First-principles data

| compound | space group | system | method | result |
|---|---|---|---|---|
| alpha-manganese sulfide | - | - | PBE | net magnetic moment μ 0.0 μB per atom |
| KCu3RuSe4 | P2 | - | HSE06 | calculated band-gap energy 0.0 eV |
| Cu2O2Cl | P2_1/m | - | r2SCAN | enthalpy of formation -0.6 eV atom⁻¹ |
| Re3Al2 | I4/mmm | - | r2SCAN | theoretical density 14.29 g/cc; atomization energy per atom 6.11 eV atom⁻¹; D(EF) 0.77 per eV per atom |
| cesium lithium chromate (CsLiCrO4) | F-43m | - | HSE06 | calculated band-gap energy 4.4 eV |
| TlCrS2 | R3m | - | r2SCAN | theoretical density 6.42 g/cc; E_compound − E_competing phases 10 meV per atom; atomization energy per atom 3.71 eV atom⁻¹ |
| SrPbTe2 | R-3m | - | r2SCAN, under hydrostatic pressure | hydrostatic bulk modulus 38 GPa |
| KCrCl3 | P2/m | - | r2SCAN+rVV10 | calculated lowest direct bandgap 2.48 eV |
| sodium nitrate (NaNO3) | P6_3/m | - | r2SCAN | net magnetic moment μ 0.0 μB per atom |
| LaCo2Se2 | I4/mmm | - | r2SCAN | V/N 18 A^3/atom |
| cesium oxide (Cs2O) | Fm-3m | - | AFQMC on cohesion (against r2SCAN) | change in cohesive energy on going from DFT to auxiliary-field QMC 0.08 eV atom⁻¹ |
| CeLuO3 | Pnma | - | r2SCAN+U | V/N 14 A^3/atom |
| CaCrSiO4 | C2/c | - | r2SCAN | net magnetic moment μ 0.0 μB per atom |
| NaBeAs | I4_1md | non-spin-polarized | r2SCAN | modulus of rigidity (G) 34 GPa; E 86 GPa |
| Mn2O3Br | R-3m | - | PBE | max. atomic moment 2.95 μ_B; saturation magnetisation μ_0M_s 0.57 T; abs((N_↑ − N_↓)/(N_↑ + N_↓)) at EF 100 %; min(E_non-FM) − EFM -69 meV per magnetic atom |
| YNi3Al2 | P6/mmm | - | r2SCAN | theoretical density 5.99 g/cc; E_compound − E_competing phases -12 meV per atom; atomization energy per atom 4.82 eV atom⁻¹; D(EF) 0.49 per eV per atom |